DFT results

Compound & Symmetry & Theory & Remark & Result \\
\hline
Na₂VO₃ & C2/m & DFT-r2SCAN & the magnetic order is undecided & maximum local magnetic moment 0.80 Bohr magnetons; spontaneous magnetization 0.18 T \\
Mn3CuAl4 & Pmmm & DFT-r2SCAN & - & crystal density 5.17 g cm⁻³; decomposition energy ΔEd (compound minus competing phases) 17 meV atom⁻¹; crystal binding energy relative to isolated atoms 3.78 eV per atom; DOS at the Fermi level 0.34 per eV per atom \\
H₁₄SiC₄N₂F₆ & P-1 & r2SCAN+rVV10 & - & magnetization M 0.0 μB per atom \\
lithium fluorosulfonate & C2/m & the RPA on parting layers (on PBEsol's orbitals, with r2SCAN+rVV10's spacing and relaxation) & - & RPA interlayer binding energy 7.3 meV/Å^2 \\